formula	symmetry	system	method	remark	result
ordered Hf0.5Zr0.5O2	Pc, #7	(F_O + Y_Hf) complex, polar orthorhombic phase, Hf and Zr in alternate (001) planes, charge -1, spin 1/2, on the O site with 1 Hf and 2 Zr at a mean 2.11 Å, about C1 symmetry, nucleus: Zr with 7 O at 2.07 to 2.21 Å, 3.31 Å from the atom with the most spin	PBEsol on HSE06 geometries	hardly checked against measurements for such a metal; this charge is never the stable one; the orbital term is left out, and may be large; the isotropic part lacks core polarization	axial ⁹¹Zr hyperfine coupling b (A∥ = a + 2b) -4.70 MHz
oxygen interstitial near the heterointerface of an amorphous Al2O3 film on amorphous InGa3Zn2O8	-	0.2 Å into the amorphous InGa3Zn2O8 from interface 1, bonded to 1 O at charge +2, bonded to 2 Ga + 2 Zn at charge -2	TASK	one site in one model; the glass itself may hold the carrier; includes a wider rearrangement of the stack; the same calculation in HSE06 missed its lab check	transition level above valence band of amorphous InGa3Zn2O8 (+2/+1) 0.34 eV
Hf(OH)3–OHf(OH)3 + H2O (aqueous Hf–O cleavage, HfO2 cluster model)	-	1 further explicit water, in pure water, hydrolysis	ωB97M-V/SMD//B3LYP-D4	this method missed its lab check; the metal has fewer neighbors than in many solids, so may react far more easily than its film; the metal may hold too few waters; ωB97M-V's barriers on metals are below measured ones; forms with a further bridge, which can be much lower, were left out	Gibbs energy barrier at 25 °C (largest rise from the reactants or any minimum reached first) 46.1 kJ/mol; log10 of the Eyring rate per bond in s⁻¹ (25 °C, in pure water) 4.7
α-Al2O3	R-3c	La on Al's site next to Zr on Al's site, charge +2, spin 1/2, about C1 symmetry, nucleus: Zr with 6 O at 2.00 to 2.10 Å, part of the defect, 5.41 Å from the atom with the most spin	DD-PBE0 on HSE06 geometries	the isotropic part is numerically unsure by about 3 MHz; the isotropic part lacks core polarization	isotropic ⁹¹Zr hyperfine coupling a 0.14 MHz
TiN(001)/amorphous HfO2/TiN(001)	-	N atom (bonded to 6 Ti at 2.08 to 2.11 Å; 3.0 Å from the defect's centre; 2.1 Å into the electrode from the electrode's other outer plane) at O on N's site (4.2 Å into the electrode from the electrode's outer plane) in a stack	LAK ΔSCF on r2SCAN geometries	atoms' shifts narrowly missed their lab check; one small model of the interface; the stack has a lower, rebuilt form	core-level N 1s binding energy (from the Fermi level, calibrated to one measured line) 397.35 eV; core-level N 1s binding-energy shift (relative to the mean line inside the electrode without the defect) 0.29 eV
amorphous oxide of In and Ga in the atomic ratio 1:2	-	O atom (of a hydroxyl; neighbours Ga at 1.88 Å (which has 4 O), Ga at 1.91 Å (5 O); H at 0.984 Å; 0.98 Å from the defect) at interstitial H (charge +1; as a hydroxyl; nearest metals Ga at 2.6 Å, Ga at 2.6 Å, Ga at 2.7 Å, Ga at 3.1 Å and In at 3.3 Å), 1 eV broadening, energy scale calibrated to ZnO's measured peak	r2SCAN with half a core hole	such values missed their lab check; a learned potential made the glass; includes a lasting rearrangement of the glass	onset of the O K-edge absorption (where the cross-section reaches 0.25 Mb) 534.72 eV; centroid of the O K-edge absorption (over 528 to 548 eV) 540.51 eV; peak energy of the O K-edge absorption (1st of 2 peaks) 538.2 eV; peak energy of the O K-edge absorption (2nd of 2 peaks) 540.2 eV
hafnium boride HfB2	P6/mmm, #191	vacancy-mediated Be diffusion, on Hf's site, paired with a vacancy of Hf	RPBE on r2SCAN geometries	not checked against measurements; may not be converged with the cell's size	solute-vacancy binding energy (positive if they attract) 0.21 eV
amorphous mixed oxide of indium, gallium and zinc in the atomic proportions 1:4:1	-	O atom (bonded to 3 Ga; to 3 Ga and 1 Zn without the defect; 2.11 Å from the defect) at interstitial H (charge -1; as a hydroxyl; nearest metals Zn at 2.3 Å, Ga at 2.3 Å, In at 2.5 Å, Ga at 2.8 Å and Ga at 3.0 Å)	DFT (r2SCAN)	not checked against measurements; a learned potential made the glass; metals trap two of the electrons, and in HSE06 such forms are almost never as stable as charge +1; without the cell's charged background, about 0.2 eV higher per unit of positive charge; with the core hole its sign may differ	initial-state O 1s binding-energy shift (relative to its element's mean in the defect-free film) -0.65 eV; initial-state O 1s binding-energy shift (relative to the same atom without the defect) -0.52 eV
α-Ge	-	(V_Ge + H_i) complex, at the measured lattice, charge -2, spin 1/2, about Cs symmetry, nucleus: Ge with 4 Ge at 2.45 to 2.46 Å, 4.31 Å from the atom with the most spin, mean of 2 alike	DD-PBE0 on HSE06 geometries	probably depends on the cell's size; sensitive to the k-mesh	net spin on the atom (in its Voronoi cell) 0.016 electrons
NH2 on fluorine-treated MgO(111), bridging F density 13.1 nm⁻²	-	coverage 1.09 per nm², intact	r2SCAN+rVV10	-	deformation energy of the surface 0.01 eV; deformation energy of the adsorbate 0.00 eV; interaction energy of the deformed adsorbate and surface -0.14 eV; nonlocal dispersion term of the adsorption energy -0.07 eV; zero-point energy change on adsorption 0.04 eV; highest harmonic wavenumber of the adsorbate 3455 cm-1
(101)-oriented alpha-cristobalite SiO2 with 4.9 Q3 Si-OH surface sites per nm²	-	band of the symmetric Si-C stretch of CH3 bonded to Si (mixed with the symmetric Si-O stretch of O bonded to two Si; one mode per cell) at the reacting site before the step O-SiMe3* + [AlMe2(OiPr)]2 → O-Al2Me3(OiPr)2* + SiMe4 (earlier: SiMe3(NMe2) binds at O-H and loses NMe2 as HNMe2), 1.6 nm² cell	DFT-PBEsol	not checked against measurements; less sure, as it couples to atoms that were held	infrared intensity (per cell, field normal to the surface) 4.9 km/mol
amorphous oxide of Ga and Zn in the atomic ratio 1:1	-	O atom (of a hydroxyl; neighbours Zn at 1.94 Å (which has 4 O), Zn at 2.05 Å (6 O); H at 0.975 Å; 0.97 Å from the defect) at interstitial H (charge -1; as a hydroxyl; nearest metals Zn at 2.2 Å, Zn at 2.5 Å, Ga at 2.7 Å, Ga at 2.8 Å and Ga at 3.0 Å)	r2SCAN ΔSCF	a learned potential made the glass; metals trap two of the electrons; without the cell's charged background, about 0.2 eV higher per unit of positive charge	core-level O 1s binding-energy shift (relative to its element's mean in the defect-free film) 0.50 eV